Calculated properties

We ran B2GP-PLYP-D3(BJ)//ωB97X-D3(BJ) on the gas-phase dissociative electron attachment e⁻ + CoCp(SMe2) → CoCp⁻ + Me2S (remark: not checked against measurements; a structure keeps a stray imaginary mode) and found that its thermochemical threshold E_th(0 K) is 0.75 eV.
When a Zn atom (bonded to 5 O; 3.77 Å from the defect) at an O vacancy (charge 0; the missing O was bonded to 3 In; nearest metals In at 1.8 Å, In at 1.9 Å, In at 2.2 Å, Zn at 3.4 Å and Zn at 3.5 Å) in amorphous indium zinc oxide with an atomic In:Zn ratio of 5:1 is calculated with HSE06 on r2SCAN geometries (remark: such values missed their lab check; a learned potential made the glass; it may ionize in a larger cell; includes a lasting rearrangement of the glass), the QCC C_Q for Zn-67 is -21.6 MHz.
We ran r2SCAN+rVV10 on an adatom of N on free-standing monolayer WSi2N4 (remark: not checked against measurements) and found that its neutral-state formation energy with gaseous N₂ as the reference phase is 4.68 eV.
We ran rev-vdW-DF2 on the surface reaction Si₂H₆* → SiH₃SiH₂* + H* over IrSi(011), Si-terminated, axes b < a < c, with a preadsorbed F density of 5.1 per nm² (surface cell area 1.57 nm²) (remark: not checked against measurements; an adsorbed state may be short-lived; it may split as it lands; a bond is so stretched that an adsorbate may be little more than its pieces) and found that its ΔE of reaction with adsorbates at infinite separation is -1.82 eV.
We ran r2SCAN+rVV10 with HSE06 band edges on interstitial Al in MgZnSe2 (P-4m2) (an ordered alloy, with the pure elements as reservoirs) (remark: a lower state may be missing; an unsure finite-size correction; not checked against measurements) and found that its E_form (E_F at midgap) is 1.95 eV and its favored charge state for the Fermi level at the gap center is 3 e.
When an ordered monolayer of the amine C4H11N (R-NH2 → RNH2*, R = butyl) on uncoated TiN(100) substrate is calculated with rev-vdW-DF2 (remark: this kind of calculation missed its lab check), the packing density with the lowest energy per molecule among 3.2, 3.74 and 4.48 is 3.20 molecules/nm².
When SiH₃CH₃* → CH₃* + SiH₃* on C54-TiSi₂(111) (Si-terminated) with 8.8 Br/nm² preadsorbed (surface cell area 1.36 nm²) is calculated with harmonic transition-state theory on RPBE//rev-vdW-DF2 (remark: the layer has a lower arrangement that the search missed; the surface itself rearranges; the search may have missed a lower arrangement of the layer; may include a further rebuilding of the surface; the layer is metastable; only an estimate, as no saddle converged), the log10 of the reactive sticking probability at 300 °C, assuming no blocking by the layer is -35.1.
We ran DLPNO-CCSD(T)/CBS//B3LYP-D4 plus ωB97M-V/SMD solvation on the aqueous cleavage of the In-As bond of In(OH)2(H2O)-AsH2 (a cluster model of InAs) by acid hydrolysis with H3O⁺ (no further explicit waters, etchant at 1 mol/L, hydrolysis) (remark: this method missed its lab check; the change with temperature is unreliable; the metal has fewer neighbors than in many solids, so may react far more easily than its film; the metal may hold too few waters; with so few waters the barrier may be far off; ωB97M-V's barriers on metals are below measured ones) and found that its log10(k_Eyring/s⁻¹) per bond at 80 °C with 1 mol/L etchant is -6.7 and its log10(k_Eyring/s⁻¹) per bond at 160 °C with 1 mol/L etchant is -3.3.
We ran r2SCAN+rVV10 on vacancy-compensated Nd-doped Pca2₁ HfO₂, Nd on 6.25% of cation sites and vacancies on 1.56% of O sites ((001) film, ε_xx = ε_yy = 0%, single SQS cell (Hf₃₀Nd₂O₆₃)) and found that its density (ρ) is 10.248 g/cm^3 and its effective polar optical phonon frequency is 300 cm-1.
We ran HSE06-D3(BJ)//r2SCAN+rVV10 on the ligand transfer O* + MoF6 → O-MoF5* + F*, which hands F to a top Al atom (originally bonded to 3 O) on bare amorphous Al2O3 (1.11 nm² cell) (remark: not checked against measurements; a ligand has nearly transferred in the adsorbed state; one patch of a glass that a learned potential made) and found that its adsorption energy before reaction (negative if bound) is -2.52 eV.
When the gas-phase dissociative ionization LaCl₃(thf) + e⁻ → LaCl₃⁺ + C4H8O + 2 e⁻ (thf: tetrahydrofuran) is calculated with B2GP-PLYP-D3(BJ)//ωB97X-D3(BJ) (remark: not checked against measurements), the thermochemical threshold E_th(0 K) is 11.60 eV.
When a reaction intermediate of Co(CH₂CHCH₂)(CO)₃ + SiCl₄ → CoCl(CO)₃ + SiCl₃CH₂CHCH₂ (ligand exchange, gas phase) (on the singlet surface, with no reacting bonds present except the existing Co–C and the new Co–Cl) is calculated with r2SCAN-D4//ωB97X-D3(BJ) (remark: not checked against measurements), the ΔH(298 K) relative to separated reactants is 143.7 kJ mol⁻¹.
When the gas-phase oxidative addition Rh(C2H4)Cp + PH3 → RhH(C2H4)(PH2)Cp is calculated with ωB97M-V//ωB97X-D3(BJ) (remark: this method missed its lab check on transition metals' reaction enthalpies), the enthalpy of reaction at 298 K is -122.6 kJ mol⁻¹, the ΔG_r at 1 bar and 100 °C is -65.0 kJ mol⁻¹, the ΔG_r at 1 bar and 200 °C is -49.5 kJ mol⁻¹, the ΔG_r at 1 bar and 300 °C is -34.1 kJ mol⁻¹ and the ΔG_r at 1 bar and 400 °C is -18.9 kJ mol⁻¹.
We ran DFT (r2SCAN) on an Ag interstitial defect (Agᵢ) in GaAl₇N₈ (Cm, no. 8) (ordered phase of the alloy) (remark: the spin is unsure; a lower state may be missing) and found that its unpaired-spin count for q = +2 is 1, its unpaired-spin count for q = +1 is 0.0, its unpaired-spin count for q = -1 is 0.0 and its μ_Ag in the PAW sphere at defect charge state q = +2 is 0.15 μB.
We ran r2SCAN+rVV10 on the reaction O-SnBr3* + NH3 → O-SnBr2(NH2)* + HBr (co-reactant's ligand exchange; following O-H* + SnBr4 → O-SnBr3* + HBr; the grafted Sn is bonded to one O of the surface) on hydroxylated α-cristobalite SiO₂(101) (single silanols, 4.9 OH/nm²) (1.63 nm² supercell) and found that its Sn–N interatomic distance for the new bond in the product structure is 2.02 angstrom and its H–O interatomic distance for the new bond in the product structure is 0.99 angstrom.
We ran ωB97X-D3(BJ) on the reactant complex of the gas-phase ligand exchange MoH2(EtCp)2 + AlH3 → MoH3(EtCp) + AlH2(EtCp) (singlet) and found that its H-Al Mayer bond index for the longer of the additional bonds between the reactant fragments is 0.14 and its overall charge on the first reactant's atoms by Hirshfeld (stockholder) partitioning is 0.41 e.
When a Si atom (bonded to 4 O at 1.58 to 1.78 Å; 2.6 Å from the defect's centre; 4.9 Å into the amorphous SiO2 from the interface) at an O vacancy (charge +2; 3.0 Å into the amorphous SiO2 from the interface) in a stack of orthorhombic Hf₀.₅Zr₀.₅O₂(100) slab supported on non-crystalline SiO₂ is calculated with hybrid DFT (HSE06) (remark: one small model of the interface; the alloy is an ordered stand-in), the IAO partial charge on Si in the ground state is 1.85 e.
We ran HSE06-D3//r2SCAN+rVV10 on CoCp2 adsorbed on hydroxylated monoclinic HfO2(001), with 7.6 bridging OH per nm² (undissociated, 0.95 molecules/nm²) (remark: not checked against measurements) and found that its adsorbate binding energy E_b (more negative = stronger binding) is -0.83 eV.
When the reaction Ru(acac)(CO)2* → Ru(CO)2* + acac* on Al/Ru-terminated RuAl(110) (acac: acetylacetonate) is calculated with RPBE//rev-vdW-DF2 (remark: this method puts whole depositions too far uphill), the ΔE of reaction with adsorbates at infinite separation is 0.11 eV.
When Ru impurity at the coincidence-matched Ir(111)/bilayer-graphene heterointerface (solute replacing Ir at its most compressed site, area per solute 0.83 nm², 13:16 surface unit-cell matching, misorientation 13.9°, graphene ε = -0.5% / -0.5%) is calculated with r2SCAN+rVV10 (remark: not checked against measurements; an idealized interface, with no sites tried inside the graphene), the solute binding energy relative to a substitutional site in bulk Ir, negative if bound is -0.11 eV.
We ran hybrid DFT (HSE06) on the Ag-Na pair (AgZn–NaZn) in wurtzite ZnO (charge -1, spin 1/2, about Cs symmetry, nucleus: O with 2 Zn at 1.92 Å, 1 Ag at 2.02 Å and 1 Na at 2.25 Å, 2.02 Å from the atom with the most spin) (remark: sensitive to the k-mesh) and found that its local p-channel spin population (PAW-sphere projection) is 0.241 electrons.
When an Al atom (bonded to 1 F at 1.73 Å and 4 O at 1.80 to 1.96 Å; bonded to the added F; 1.7 Å into the amorphous Al2O3 from the interface) at an O vacancy with added F (charge +1; 1.4 Å into the amorphous Al2O3 from the interface) in a stack of amorphous Al2O3 on bixbyite In2O3(001) is calculated with HSE06 ΔSCF (remark: atoms' shifts narrowly missed their lab check; one small model of the interface; the frozen core made Al's shifts 12% off in test molecules), the XPS binding-energy shift of Al 2p from the same atom's defect-free value is 0.65 eV.
When a V_Si(H)_4 complex in the near-interface region of Si₄O₅N₂ on Si(001) (3.4 Å on the silicon side of interface no. 1) is calculated with HISS (remark: one site in one model; a nearby site is lower; a lower state of another sort isn't counted; a broken-symmetry spin state; not checked against measurements), the E(products) − E(reactants) for passivation by atom exchange with molecular H₂, with ε_F at silicon midgap is -4.10 eV.
When the reaction of GeH₂Cl₂ with H₂ to form GeH₃Cl and HCl in the gas phase is calculated with r2SCAN-D4//ωB97X-D3(BJ), the enthalpy of reaction at 298 K is 62.7 kJ mol⁻¹.